Task: estimate the DFT-LDA result for In3NAs2 (P3m1).
Answer: lattice constant a 3.990 Å, lattice constant c 10.00 Å, density 6.122 g/cm³, mean distance to the nearest neighbour 2.377 Å and shortest distance between two atoms 2.140 Å

Q: What does DFT (PBE) give for the point defect Co(Fe) in L12 Ni3Fe (site fraction 1/8)?
A: The lattice constant a is 3.542 Å, the mean distance from the doped site to its 12 nearest neighbours is 2.497 Å and the change in volume per atom is -0.222 %.

Q: What does DFT (PBEsol) give for the point defect Ga(Ge) in Ge2SiN4 (I-42d) (site fraction 1/8)?
A: The lattice constant a is 6.755 Å, the lattice constant c is 6.615 Å, the mean distance from the doped site to its 4 nearest neighbours is 1.908 Å and the change in volume per atom is 0.775 %.

Task: estimate the DFT (r2SCAN) result for In8P3As2Sb3 (Pm).
Answer: lattice constant a 7.597 Å, lattice constant b 8.761 Å, lattice constant c 7.605 Å and β of the conventional cell 109.4 °

Q: What does DFT (PBEsol) give for HfTaSi (Pnma)?
A: The lattice constant a is 6.915 Å, the lattice constant b is 3.571 Å and the lattice constant c is 8.363 Å.

Q: What does DFT-LDA give for Ag2F (P-3m1)?
A: The lattice constant a is 2.889 Å and the lattice constant c is 5.685 Å.
In the lab, it shows a = 2.989 Å (anti-CdI2 type).

Q: What does PBE+D3(BJ) give for the point defect Bi(Mo) in 2H-MoSe2 (site fraction 1/8)?
A: The lattice constant a is 3.371 Å, the lattice constant c is 12.60 Å, the mean distance from the doped site to its 6 nearest neighbours is 2.766 Å and the change in volume per atom is 4.749 %.

Q: What does DFT (PBE) give for MnAu2 (I4/mmm)?
A: The lattice constant a is 3.388 Å and the lattice constant c is 8.815 Å.
When it is measured, a = 3.363 Å (body-centred tetragonal, powder, Debye-Scherrer X-ray diffraction).

Q: What does DFT (PBE) give for wurtzite BeO (at a (0001) biaxial strain of +2.4%)?
A: The lattice constant a is 2.779 Å and the lattice constant c is 4.368 Å.
When unstrained BeO (wurtzite, P63mc) is measured, a = 2.698, c = 4.38 Å (298 K).

Task: estimate the DFT (PBE) result for Ge substituting for Al in α-CaAlF5 (C2/c) (1 in 4).
Answer: lattice constant a 8.920 Å, lattice constant b 6.461 Å, lattice constant c 7.591 Å, mean distance from the doped site to its 6 nearest neighbours 2.013 Å and change in volume per atom 3.746 %

Task: estimate the DFT (PBE) result for the point defect Cd(Ag) in Li4AgF5 (R-3m) (site fraction 1/4).
Answer: lattice constant a 2.939 Å, lattice constant c 38.88 Å, mean distance from the doped site to its 6 nearest neighbours 2.486 Å and change in volume per atom 1.047 %

Q: What does DFT (PBE) give for the point defect Sb(Si) in diamond cubic Si (site fraction 1/32)?
A: The lattice constant a is 5.501 Å, the mean distance from the doped site to its 4 nearest neighbours is 2.586 Å and the change in volume per atom is 1.429 %.

Task: estimate the DFT (PBEsol) result for the point defect Cu(Au) in Au (Im-3m) (site fraction 1/32).
Answer: lattice constant a 3.232 Å, mean distance from the doped site to its 8 nearest neighbours 2.716 Å and change in volume per atom -0.832 %

Q: What does DFT (r2SCAN) give for the point defect Ta(W) (site 3 of 4) in W7Mo (C2/m) (site fraction 1/21)?
A: The lattice constant a is 10.04 Å, the lattice constant b is 3.174 Å, the lattice constant c is 8.979 Å, the mean distance from the doped site to its 8 nearest neighbours is 2.766 Å and the change in volume per atom is 0.403 %.

Q: What does DFT (PBEsol) give for the point defect Zn(Cu) (site 1 of 3) in Cu10Hg2Sb4S13 (I-42m) (site fraction 1/10)?
A: The lattice constant a is 10.24 Å, the lattice constant c is 10.83 Å, the mean distance from the doped site to its 4 nearest neighbours is 2.337 Å and the change in volume per atom is 1.215 %.

Q: What does DFT (PBEsol) give for Mo substituting for Ti in rock-salt TiN (Fm-3m) (1 in 16)?
A: The lattice constant a is 4.211 Å, the mean distance from the doped site to its 6 nearest neighbours is 2.144 Å and the change in volume per atom is 0.329 %.

Task: estimate the DFT (PBE) result for the point defect Bi(Si) (site 4 of 7) in SnSi7C8 (Cm) (7.14% Bi substitution).
Answer: lattice constant a 21.65 Å, lattice constant b 3.199 Å, lattice constant c 5.578 Å, mean distance from the doped site to its 4 nearest neighbours 2.210 Å and change in volume per atom 4.225 %

Task: estimate the DFT (PBEsol) result for CsCl-type LiAg (Pm-3m).
Answer: lattice constant a 3.107 Å, density 6.356 g/cm³, mean distance to the nearest neighbour 2.691 Å and mean distance from Li to its 8 nearest neighbours 2.691 Å
In the lab, it shows a = 3.174 Å (cubic) and a density of 5.99 g/cm³ (CsCl type).

Task: estimate the DFT (PBEsol) result for In3GaP3Sb (Pm).
Answer: lattice constant a 7.268 Å, lattice constant b 4.179 Å and lattice constant c 7.306 Å

Task: estimate the DFT-LDA result for the point defect Ge(Sb) (site 5 of 6) in InGaSb2 (P3m1) (site fraction 1/18).
Answer: lattice constant a 4.416 Å, lattice constant c 21.57 Å, mean distance from the doped site to its 4 nearest neighbours 2.531 Å and change in volume per atom -1.390 %

Q: What does DFT (PBEsol) give for a Zn-on-B substitution in calcite LuBO₃ (R-3c) (Zn doping level: 25%)?
A: The lattice constant a is 5.022 Å, the lattice constant c is 16.03 Å, the mean distance from the doped site to its 3 nearest neighbours is 1.831 Å and the change in volume per atom is 3.873 %.

Q: What does DFT (r2SCAN) give for NbTi3O8 (Pmm2)?
A: The lattice constant a is 3.856 Å, the lattice constant b is 6.073 Å and the lattice constant c is 8.959 Å.

Task: estimate the r2SCAN+D3(BJ) result for vanadium on the tungsten site in 2H-WS2 (P63/mmc) (site fraction 1/8).
Answer: lattice constant a 3.176 Å, lattice constant c 12.20 Å, mean distance from the doped site to its 6 nearest neighbours 2.353 Å and change in volume per atom -1.104 %

Q: What does DFT (PBEsol) give for ScAlN2 (P3m1)?
A: The lattice constant a is 3.326 Å, the lattice constant c is 5.102 Å, the density is 3.396 g/cm³, the mean distance to the nearest neighbour is 1.939 Å and the shortest distance between two atoms is 1.884 Å.